Q: What does r²SCAN+rVV10 give for a neutral vacant sulfur site (site 2 of 3) in hexagonal ordered W0.75Mo0.25S1.5Se0.5 [P-6m2] (36-atom cell, from the pure elements)?
A: The defect formation enthalpy ΔH_f is 3.6 eV.

Task: estimate the DFT (PBEsol) result for a neutral vacant platinum site (site 4 of 5) in tetragonal Zn3AgPt12 [P4/mmm] (32-atom cell, from the pure elements).
Answer: defect formation enthalpy ΔH_f 1.1 eV

Q: What does mBEEF give for a neutral arsenic-on-gallium antisite in trigonal ordered Ga0.5Al1.5NAs [P3m1] (32-atom cell, from the pure elements) (remark: doubtful: it includes the strain energy of another functional's geometry)?
A: The defect formation enthalpy ΔH_f is 2.2 eV.

Task: estimate the hybrid DFT (HSE06) result for a neutral vacant selenium site in cubic Pd3YSe4 [Pm-3n] (32-atom cell, from the pure elements) (remark: doubtful: it includes the strain energy of another functional's geometry).
Answer: defect formation enthalpy ΔH_f 2.5 eV

Task: estimate the hybrid DFT (HSE06) result for a neutral copper-on-aluminum antisite in cubic Al6CuAg [Fm-3m] (32-atom cell, from the pure elements) (remark: doubtful: it includes the strain energy of another functional's geometry).
Answer: defect formation enthalpy ΔH_f -0.4 eV

Q: What does SevenNet-0 (machine-learned potential) give for a neutral nickel-on-cobalt antisite (next to 10 Co and 2 Ni) in tetragonal NiCo8 [I4/mmm] (27-atom cell, Co-rich)?
A: The defect formation enthalpy ΔH_f is 0.0 eV.

Q: What does DFT (PBEsol) give for a neutral calcium-on-barium antisite (site 1 of 5) in orthorhombic CaBa5 [Amm2] (36-atom cell, Ca-rich)?
A: The defect formation enthalpy ΔH_f is 0.1 eV.

Q: What does DFT-LDA give for a neutral rhodium-on-tin antisite (site 1 of 3) in tetragonal Sn4Ir3RhBa2 [P-4m2] (30-atom cell, from the pure elements) (remark: doubtful: it includes the strain energy of another functional's geometry)?
A: The defect formation enthalpy ΔH_f is 1.8 eV.

Q: What does PET-OMat-S (machine-learned potential) give for a neutral vacant arsenic site (4-fold site) in tetragonal Be4NaAs3 [P4/mmm] (64-atom cell, from the pure elements)?
A: The defect formation enthalpy ΔH_f is 2.6 eV.

Task: estimate the DFT (r2SCAN) result for a neutral vacant strontium site in tetragonal ordered Sr0.5Ca0.5Te2 [P4/nbm] (24-atom cell, from the pure elements).
Answer: defect formation enthalpy ΔH_f 4.7 eV

Q: What does hybrid DFT (HSE06) give for a neutral vacant barium site (6-fold site) in rhombohedral Ba4N2HBr [R-3m] (32-atom cell, from the pure elements)?
A: The defect formation enthalpy ΔH_f is 3.7 eV.

Q: What does MACE-MPA-0 (machine-learned potential) give for a neutral vacant cobalt site (site 11 of 11) in monoclinic Ni2Pd3Co11 [Pm] (32-atom cell, from the pure elements)?
A: The defect formation enthalpy ΔH_f is 1.5 eV.

Task: estimate the hybrid DFT (HSE06) result for a neutral Hf-on-Zr antisite (site 1 of 4) in Hf3Zr4TiN8 [Cm] (48-atom cell, from the pure elements) (remark: doubtful: it includes the strain energy of another functional's geometry).
Answer: defect formation enthalpy ΔH_f 0.1 eV

Q: What does DFT (PBEsol) give for a neutral iridium-on-arsenic antisite in hexagonal Ir6SrSiAs3 [P-6m2] (33-atom cell, from the pure elements)?
A: The defect formation enthalpy ΔH_f is 2.3 eV.

Q: What does optB88-vdW give for a neutral vacant tellurium site (site 1 of 3) in orthorhombic ordered Mg0.25Hg0.75Te [Pmn21] (32-atom cell, from the pure elements) (remark: doubtful: it includes the strain energy of another functional's geometry)?
A: The defect formation enthalpy ΔH_f is 1.1 eV.

Q: What does vdW-DF3-opt2 give for a neutral Sr interstitial in SrLaSi4 [I-4m2] (30-atom cell, from the pure elements) (remark: doubtful: it includes the strain energy of another functional's geometry)?
A: The defect formation enthalpy ΔH_f is 4.2 eV.

Q: What does hybrid DFT (HSE06) give for a neutral vacant titanium site in rhombohedral Ta2NbTi2C5 [R-3m] (40-atom cell, from the pure elements) (remark: doubtful: it includes the strain energy of another functional's geometry)?
A: The defect formation enthalpy ΔH_f is 8.0 eV.

Q: What does PET-OMat-S (machine-learned potential) give for a neutral Ge-on-Te antisite (site 2 of 2) in Y8GaGe3Te4 [R-3m] (32-atom cell, from the pure elements)?
A: The defect formation enthalpy ΔH_f is 2.1 eV.

Task: estimate the r²SCAN+rVV10 result for the neutral carbon interstitial in triclinic Zn11NiHf [P-1] (26-atom cell, from the pure elements).
Answer: defect formation enthalpy ΔH_f 1.7 eV

Q: What does LAK give for a neutral Al vacancy (site 5 of 7) in Al7P5As2 [R3m] (56-atom cell, from the pure elements) (remark: doubtful: it includes the strain energy of another functional's geometry)?
A: The defect formation enthalpy ΔH_f is 5.4 eV.

Task: estimate the DFT (r2SCAN) result for neutral interstitial gold in monoclinic Au2Sr2Ge3 [P21/m] (28-atom cell, from the pure elements).
Answer: defect formation enthalpy ΔH_f 0.9 eV

Task: estimate the PET-OMat-S (machine-learned potential) result for a neutral vacant vanadium site (site 5 of 6) in orthorhombic ordered V7W0.5Mo0.5 [Cmmm] (32-atom cell, from the pure elements).
Answer: defect formation enthalpy ΔH_f 2.6 eV

Task: estimate the DFT-LDA result for a neutral vacant cadmium site in tetragonal WSnCdO6 [P42nm] (36-atom cell, from the pure elements) (remark: doubtful: it includes the strain energy of another functional's geometry).
Answer: defect formation enthalpy ΔH_f 5.4 eV

Task: estimate the rev-vdW-DF2 result for neutral interstitial bismuth in rhombohedral BiSc6O12 [R-3] (38-atom cell, from the pure elements) (remark: doubtful: it includes the strain energy of another functional's geometry).
Answer: defect formation enthalpy ΔH_f 0.6 eV

Q: What does optB88-vdW give for a neutral Y interstitial in YLuSc2O6 [R3] (40-atom cell, from the pure elements) (remark: doubtful: it includes the strain energy of another functional's geometry)?
A: The defect formation enthalpy ΔH_f is 4.7 eV.

Task: estimate the r²SCAN+SOC result for the neutral copper interstitial in monoclinic HgCd2Se3 [Cm] (30-atom cell, from the pure elements) (remark: doubtful: it includes the strain energy of another functional's geometry).
Answer: defect formation enthalpy ΔH_f 1.6 eV

Task: estimate the r²SCAN+D3(BJ)-ATM result for a neutral vacant indium site (next to 12 Cu and 4 In) in trigonal SnIn3Cu8 [P3m1] (36-atom cell, from the pure elements).
Answer: defect formation enthalpy ΔH_f 0.3 eV

Q: What does PET-OMAD-S (machine-learned potential) give for a neutral iridium-on-scandium antisite (next to 4 Ir, 4 Pd and 6 Sc) in tetragonal Pd3IrSc4 [P4/mmm] (32-atom cell, from the pure elements)?
A: The defect formation enthalpy ΔH_f is 2.3 eV.

Task: estimate the DFT (PBEsol) result for a neutral hafnium-on-scandium antisite in orthorhombic Hf2ScCaN4 [Imma] (32-atom cell, from the pure elements).
Answer: defect formation enthalpy ΔH_f 0.4 eV

Task: estimate the DFT (r2SCAN) result for a neutral B interstitial in CrB2 [P63/mmc] (48-atom cell, Cr-rich).
Answer: defect formation enthalpy ΔH_f 2.2 eV

Task: estimate the DFT (PBEsol) result for the neutral hydrogen interstitial in tetragonal Cu2BaP2 [P4/nmm] (30-atom cell, from the pure elements).
Answer: defect formation enthalpy ΔH_f 0.2 eV

Task: estimate the DFT (PBEsol) result for a neutral B interstitial in SrMg8Ir4 [I4/mmm] (52-atom cell, from the pure elements) (remark: doubtful: the cells may differ in a second way, such as a distortion that only some of them made, so their differences needn't come from the stated change).
Answer: defect formation enthalpy ΔH_f 0.3 eV